formula, case, theory, remark, E_ads = E(surface + reactant) − E(surface) − E(reactant) [eV], E(product) − E(separated reactants) [eV]
"Si(100)-(2×1), with one H on each dimer atom", "etch step (*Si)2(*SiH)SiBr + HF(g) → (*Si)2SiBrF + *SiH2 (HF breaking the Si-Si dimer bond), 1.18 nm² cell", rev-vdW-DF2//r2SCAN+rVV10, not checked against measurements, -0.32, -1.07